Calculated properties

SnC<sub>2</sub>O<sub>4</sub> (tin(II) oxalate) (C2/c, no. 15)
functional: RS-DDH
calculated widest gap near the Fermi level: 4.825 eV
calculated gap between filled and empty levels: 4.825 eV

Pb<sub>4</sub>CdSe<sub>2</sub>Te<sub>3</sub> (Cm, no. 8), P at the Se position (P<sub>Se</sub>) (next to 3 Cd and 3 Pb), 1 in every 6 substituted
functional: DFT-HSE06
calculated widest gap near the Fermi level: 0.728 eV
calculated gap between filled and empty levels: 0.000 eV

CoFeNiO<sub>4</sub> (Imma, no. 74), neutral O vacancy (V<sub>O</sub>) (next to 1 Co, 1 Fe and 2 Ni), 28-atom simulation cell
functional: DFT-HSE06
calculated widest gap near the Fermi level: 1.633 eV
calculated gap between filled and empty levels: 1.633 eV
net spin moment of the cell: 28 μB
largest spin moment on one atom: 3.967 μB

Pb<sub>6</sub>SeTe<sub>5</sub> (Pmmm, no. 47), neutral Pb vacancy (V<sub>Pb</sub>) (site 2 of 4), 24-atom simulation cell
functional: DFT-r2SCAN
calculated widest gap near the Fermi level: 0.881 eV
calculated gap between filled and empty levels: 0.000 eV

Cs2MgSnTe4 (I-42m)
functional: mTASK
calculated widest gap near the Fermi level: 2.172 eV
calculated gap between filled and empty levels: 2.172 eV

RbTaP<sub>2</sub>O<sub>8</sub> (C2/m, no. 12), N at the O position (N<sub>O</sub>) (site 2 of 3), 1 in every 24 substituted
functional: DFT-HSE06
calculated widest gap near the Fermi level: 2.676 eV
calculated gap between filled and empty levels: 2.676 eV
net spin moment of the cell: 1 μB
largest spin moment on one atom: 0.547 μB

MgAg<sub>2</sub>SiTe<sub>4</sub> (I-42m, no. 121), Na at the Ag position (Na<sub>Ag</sub>), 1 in every 8 substituted
functional: DFT (LDA)
calculated widest gap near the Fermi level: 0.542 eV
calculated gap between filled and empty levels: 0.542 eV

Mg2Cd3HgTe6 (P3m1)
functional: WC
calculated widest gap near the Fermi level: 0.719 eV
calculated gap between filled and empty levels: 0.719 eV